Computed values

Q: What does PBEsol give for RuNiAl₂ [P4/mmm, #123] (uniaxial strain ε = -1.5% along [100])?
A: The mean atomic volume is 12.4 Å3/atom.

Task: estimate the PBE+D3(BJ) result for AlB₇N₇P [Imm2, #44].
Answer: mean atomic volume 10.2 Å3/atom

Q: What does PBE give for TiSiO4 [Pmma] (+1.5% biaxial strain in the (001) plane)?
A: The mean atomic volume is 20.9 Å3/atom.

Q: What does PET-OMAD-S (machine-learned potential) give for BST50 [Pm, #6] (biaxially strained by +1.6% in the (100) plane)?
A: The mean atomic volume is 12.4 Å3/atom.